N occupying the oxygen site in a-InGaZnO4 cooled from the melt at 3 K/ps, charge 0, with N bonded to Zn at 2.02 Å, In at 2.20 Å, In at 2.20 Å, In at 2.20 Å by r2SCAN meta-GGA (remark: a learned potential made the glass) => Bader charge q_Bader of that N -1.17 e
hydroxylated monoclinic HfO2(-111), with 2.3 terminal OH and 2.3 bridging OH per nm², C atom (bonded to 2 H and 2 C; 2.4 Å above the adsorbate-free surface's top heavy atom; one of 3 alike) of intact adsorbed HexSH, coverage 0.76 per nm² by HSE06 ΔSCF on r2SCAN+rVV10 geometries (remark: its lab check passed, but had no case like this) => C 1s core ionization energy (relative to the vacuum level of the surface with no adsorbate, calibrated using one experimental peak) 289.88 eV